Task: estimate the HSE06 result for N on O's site in MgZn7O8 (space group P3m1) (site 1b at 1/3 2/3 0.88).
Answer: E(+/0) - E_VBM 0.23 eV, E_CBM - E(+/0) 2.59 eV, E(0/-) - E_VBM 1.51 eV and E_CBM - E(0/-) 1.30 eV

Task: estimate the r2SCAN+rVV10 with HSE06 band edges result for K on the Na site in KNaTe (space group Pnma) (in the growth regime where the defect forms most readily).
Answer: formation energy ΔEf with the Fermi level at the center of the bandgap 0.23 eV

Q: What does r2SCAN+U give for the (10-1) surface of double perovskite Ca₂FeSbO₆ (terminated by 2 O, with O beneath)?
A: The shift of the outer O atoms toward the vacuum, relative to the slab midplane is -0.19 angstrom.

Task: estimate the r2SCAN result for the (001) surface of orthorhombic BaNb₂O₆ (space group C222₁) (terminated by half a layer of O, with O beneath, from the bulk band edges).
Answer: conduction band minimum below the vacuum level 4.05 eV

Task: estimate the r2SCAN+rVV10 with HSE06 band edges result for a Ga-site vacancy in Ga₄Sb₃As (space group I-42m) (remark: further charges may be stable).
Answer: number of unpaired spins in charge state +1 0.00, number of unpaired spins in charge state -1 0.00, number of unpaired spins in charge state -2 1 and number of unpaired spins in charge state -3 0.00

Task: estimate the HSE06 result for Rh on Al's site in alpha-Al2O3 (space group R-3c).
Answer: ZPL energy for hole capture by the -1 charge state 5.38 eV, relaxation energy for hole capture in charge state -1 1.52 eV, average phonon energy for hole capture in charge state -1 79 meV, lower bound on the Huang–Rhys factor S for hole capture in charge state -1 19.3, classical activation barrier to radiationless hole capture at a centre of charge -1 2.44 eV and luminescence peak if a centre of charge -1 captures a hole radiatively 3.86 eV

Task: estimate the r2SCAN result for the (001) surface of BaAg2TiS4 (space group I222) (ending in Ag over 2 S).
Answer: specific surface energy 0.32 J/m^2

Q: What does DD-RSH-CAM give for a Cu-site vacancy in CuGa₃As₂Te₂ (space group P-4m2)?
A: The E(0/-) - E_VBM is 0.04 eV and the E_CBM - E(0/-) is 1.11 eV.

Task: estimate the r2SCAN result for the (10-11) surface of Sr₆GaN₅ (space group P6₃/mcm) (terminated by half a layer of GaN, with Sr beneath).
Answer: position of filled surface states above the valence band edge 0.19 eV and direction-averaged surface stress (tensile positive) 0.1 N/m

Q: What does r2SCAN give for the (010) surface of ZrSb (space group Cmcm) (Sb-terminated, with 2 Sb beneath)?
A: The E_vac − EF is 4.50 eV.

Task: estimate the HSE06 result for the (102) surface of ScAsS (space group Pnma) (As-terminated, with S beneath, from the bulk band edges).
Answer: conduction band minimum below the vacuum level 5.48 eV

Q: What does r2SCAN+rVV10 with HSE06 band edges give for Li on Be's site in Cd3BeTe4 (space group P-43m) (in the growth that favours it most)?
A: The formation energy ΔEf with the Fermi level at the center of the bandgap is -0.22 eV.

Q: What does r2SCAN give for the (001) surface of Be5Te3Se2 (space group I-4m2) (ending in half a plane of Be over Se, Be and Te)?
A: The shift of the outer Be atoms toward the vacuum, relative to the slab midplane is -1.13 angstrom.

Task: estimate the r2SCAN+rVV10 result for the (110) surface of HgBeTe2 (space group I-42d) (ending in Te over HgBe, from the bulk band edges).
Answer: ionization potential (IP) 5.25 eV

Q: What does HSE06 give for the (11-26) surface of ScCrN₂ (space group R-3m) (N-terminated, with ScCr beneath, from the bulk band edges)?
A: The conduction band minimum below the vacuum level is 2.51 eV.

Q: What does HSE06 give for the (10-10) surface of Ba₂MgH₆ (space group P-3m1) (BaH-terminated, with 2 H beneath, from the bulk band edges)?
A: The conduction band minimum below the vacuum level is -0.31 eV.

Q: What does r2SCAN give for the (10-14) surface of minrecordite (CaZn(CO₃)₂) (O-terminated, with O and C beneath)?
A: The shift of the outer O atoms toward the vacuum, relative to the slab midplane is -0.14 angstrom.

Q: What does HSE06 give for an As-site vacancy in ScAsS₃ (space group Pnma)?
A: The E(+/-) - E_VBM is 0.94 eV, the E_CBM - E(+/-) is 0.65 eV, the E(-/3-) - E_VBM is 1.48 eV and the E_CBM - E(-/3-) is 0.11 eV.

Task: estimate the r2SCAN+rVV10 with HSE06 band edges result for Sn on the Sb site in InSb₂S₄Cl (space group C2/m) (Wyckoff position 4i (0.45, 0, 0.22)) (remark: further charges may be stable).
Answer: emission linewidth at room temperature for electron capture by the 0 charge state 0.39 eV

Q: What does r2SCAN give for the (010) surface of Ta2VC2 (space group C2/m) (ending in Ta2VC2 over Ta2VC2)?
A: The shift of the outer Ta atoms toward the vacuum, relative to the slab midplane is -0.12 angstrom, the shift of the outer C atoms toward the vacuum, relative to the slab midplane is 0.10 angstrom and the shift of the outer V atoms toward the vacuum, relative to the slab midplane is -0.11 angstrom.

Q: What does r2SCAN with HSE06 band edges give for C on the O site in tetragonal TbPO₄ (remark: further charges may be stable)?
A: The ZPL energy for hole capture by the -1 charge state is 4.18 eV, the relaxation energy for hole capture in charge state -1 is 1.07 eV, the average phonon energy for hole capture in charge state -1 is 82 meV, the lower bound on the Huang–Rhys factor S for hole capture in charge state -1 is 13.0, the classical activation barrier to radiationless hole capture at a centre of charge -1 is 2.28 eV and the luminescence peak if a centre of charge -1 captures a hole radiatively is 3.12 eV.

Q: What does r2SCAN with HSE06 band edges give for S on the O site in BaO₂ (space group C2/c) (remark: further charges may be stable)?
A: The E(+/0) - E_VBM is 1.43 eV and the E_CBM - E(+/0) is 3.56 eV.

Q: What does r2SCAN+rVV10 give for the (10-2) surface of BaCaSb₄ (space group Pm) (Sb-terminated, with CaSb beneath)?
A: The E_vac − EF is 3.82 eV.

Q: What does r2SCAN with HSE06 band edges give for O on the S site in LaGaOS₂ (space group Pbcm) (Wyckoff position 4d (0.34, 0.51, 0.25))?
A: The ZPL energy for hole capture by the -2 charge state is 2.28 eV, the relaxation energy for hole capture in charge state -2 is 1.42 eV, the luminescence peak if a centre of charge -2 captures a hole radiatively is 0.87 eV and the luminescence band width at room temperature for capture of a hole by the defect with charge -2 is 0.66 eV.

Q: What does r2SCAN with HSE06 band edges give for Se on the Zn site in MgZn₃Se₄ (space group I-42m) (2b site (0, 0, 0.5))?
A: The number of unpaired spins in charge state +2 is 0.00, the number of unpaired spins in charge state +1 is 1, the number of unpaired spins in charge state 0 is 0.00, the number of unpaired spins in charge state -1 is 1 and the number of unpaired spins in charge state -2 is 0.00.

Task: estimate the r2SCAN+rVV10 with HSE06 band edges result for a Rb-site vacancy in Rb₄Th₂(P₂Se₆)₃ (space group P-1) (most favourable growth environment for this defect, position 2i, (x, y, z) = (0.3, 0.83, 0.65)) (remark: further charges may be stable).
Answer: formation energy ΔEf with the Fermi level at the center of the bandgap 0.02 eV

Task: estimate the r2SCAN+rVV10 with HSE06 band edges result for Sr on the Ag site in stannite Ag₂CdSnS₄.
Answer: E(+/0) - E_VBM 1.29 eV and E_CBM - E(+/0) 0.02 eV

Task: estimate the r2SCAN+rVV10 result for MoSe2 (space group R3m).
Answer: exfoliation energy per unit area 22.4 meV Å⁻², exfoliation energy E_exf 71 meV atom⁻¹, monolayer ionization energy 5.59 eV, electron affinity of the monolayer 4.03 eV and single-layer thickness (outermost atoms, center to center) 3.31 angstrom

Q: What does r2SCAN with HSE06 band edges give for a Sn-site vacancy in Mg₂SnGeN₄ (space group Pmn2₁) (μi fixed by the host's decomposition phases) (remark: further charges may be stable)?
A: The formation energy (charge +4, Fermi level at VBM) is 2.56 eV, the formation energy (charge +3, Fermi level at VBM) is 2.78 eV, the formation energy (charge +2, Fermi level at VBM) is 3.44 eV, the formation energy (charge +1, Fermi level at VBM) is 4.95 eV, the formation energy (charge 0, Fermi level at VBM) is 6.77 eV and the formation energy (charge -1, Fermi level at VBM) is 8.88 eV.

Task: estimate the r2SCAN result for the (100) surface of YCr6Ge6 (space group Amm2) (ending in half a plane of YGe2 over 3 Cr).
Answer: direction-averaged surface stress (tensile positive) 0.3 N/m

Task: estimate the r2SCAN result for the (132) surface of Cu₆Sn₅ (space group C2/c) (Cu₆Sn₅-terminated, with Cu₆Sn₅ beneath).
Answer: direction-averaged surface stress (tensile positive) 1.1 N/m

Task: estimate the r2SCAN result for the (0001) surface of NiRh₃Ga₂ (space group P-3m1) (terminated by half a layer of Rh, with Ga beneath).
Answer: E_vac − EF 4.62 eV